Calculated properties

clean (100) surface of MgO, ligand transfer O* + Hacac → O-H* + acac*, which hands acac to a top Mg atom (originally bonded to 5 O), 1.41 nm² cell | ωB97M-V//r2SCAN+rVV10 (remark: not checked against measurements) | adsorption energy E_ads prior to reaction, with negative values for exothermic adsorption: -0.97 eV | reaction energy with the separated reactants as the zero of energy: -1.46 eV
cyclo[CH2CH2CHCHCH2CHCHCH] surface species on rhodium (211) | rev-vdW-DF2 | shortest adsorbate-to-substrate C–Rh bond distance: 2.10 Å | maximum C–C bond distance in the adsorbate: 1.53 Å